Computed values

bare Cu(111) surface, ordered monolayer of the thiol C4H10S (R-SH → RS* + ½ H2, R = butyl), packing density 5.21 molecules/nm², 2 per supercell
functional: rev-vdW-DF2
remark: without the metal adatoms that real thiolates bind
count of tail torsion angles in the gauche state: 0 per cell
average number of bonds to the surface: 3 per molecule
average S–Cu bond length (molecule–surface): 2.41 Å